First-principles data

2H-MoTe2 in P63/mmc, Br-on-Te substitution (BrTe)
functional: DD-RSH-CAM
remark: this method missed its lab check
maximum stable charge state: 1 e
lowest stable charge state: -1 e

the reaction HCOOH* → HCO* + OH* on Mo(321) precovered with 1.8 acac per nm², 1.67 nm² cell, acac: acetylacetonate
functional: rev-vdW-DF2
remark: this method missed its lab check on clean surfaces' barriers; the layer has a lower arrangement that the search missed; the clean surface's cell may differ in width
change in transition-state energy from the clean surface, with both energies relative to the gas: 0.03 eV

Cu(hfac)(cod) adsorbed on Al-terminated θ-CuAl2(001) precovered with 15.9 Al per nm², 1.83 nm² cell, cod: 1,5-cyclooctadiene, hfac: hexafluoroacetylacetonate
functional: optB88-vdW//rev-vdW-DF2
remark: the same calculation in rev-vdW-DF2 missed its lab check on clean surfaces; the surface itself rearranges
Ead (negative = bound): -3.26 eV

cubic GaAs, Bi-on-Ga substitution (BiGa), ground-state configuration in each charge state
functional: DFT-HSE06
ε(+/0) − Ev: 0.74 eV
pressure coefficient of the (+1/0) transition level relative to the valence band maximum: 12 meV/GPa
shift per unit pressure of the (+1/0) trap depth measured from the conduction band edge, EC − ET: 105 meV/GPa

ReF6 + Zn(C2H5)2 → Re(C2H5)F5 + Zn(C2H5)F (gas-phase ligand exchange)
functional: PBE0-D3(BJ)//ωB97X-D3(BJ)
remark: not checked against measurements; strong spin-orbit coupling is left out
molar reaction enthalpy ΔrH at T = 298 K: -42.5 kJ mol⁻¹

amorphous ZrO2 with one added Ni atom, q = +2, ensemble mean over amorphous models, lowest-energy site in each
functional: DFT-r2SCAN
remark: this method missed its lab check; a learned potential made the glass
first-neighbour distance of the Ni atom: 1.98 Å

vacuum-separated HfO2 (001) slab containing 6 cation layers and constructed from the monoclinic structure (space group P21/c), 2×1 surface cell, unpassivated surfaces, 1 Al_Hf and 1 F_O co-doping per 53 Å² supercell, dopants in the next-to-outermost cation layer
functional: one-shot HSE06 on r²SCAN+rVV10 orbitals and geometries
remark: not checked against measurements; the k-mesh can miss a band edge
ionization potential (IP) at the face nearest the dopants: 8.19 eV
ionisation energy of the far face: 8.17 eV
surface electron affinity on the side of the slab closer to the dopants: 2.80 eV
electron affinity Eea of the film face away from the dopants: 2.78 eV
computed bandgap energy (counting any surface states): 5.39 eV

H2S-covered zinc-blende ZnS(110) (one molecule per topmost Zn, degree of dissociation into SH and H equal to 1/3), band of the antisymmetric C-H stretch of CH3 bonded to Si (6 modes per cell) at the reacting site after the step S-H* + SiMe3(NMe2) → S-SiMe3* + HNMe2, 1.2 nm² surface cell
functional: DFT-PBEsol
remark: not checked against measurements; the product may have lower forms; rough, from few k-points
IR intensity per cell summed over both in-plane directions: 5.0 km/mol